{"formula": "Mg₆P₂SbAs", "sg": "C2/m", "xc": "PET-OMAD-S (machine-learned potential)", "volume [Å³/atom]": 23.3}
{"formula": "HfZrTi2N4O2", "sg": "P1", "xc": "SevenNet-l3i5 (machine-learned potential)", "volume [Å³/atom]": 11.8}
{"formula": "titanium molybdenum nitride TiMoN", "sg": "I4₁md", "xc": "MACE-MPA-0 (machine-learned potential)", "volume [Å³/atom]": 12.2}
{"formula": "Mg₄SiGe", "sg": "P4/mmm", "xc": "optB88-vdW", "volume [Å³/atom]": 21.9}